DFT results

Q: What does PET-MAD-S 1.6 (machine-learned potential) give for ordered Si0.5Sn0.5 [P6_3mc, no. 186] (input structure: variant 2 in space group P63mc)?
A: The energy relative to the R3m structure is 2.32 meV/atom.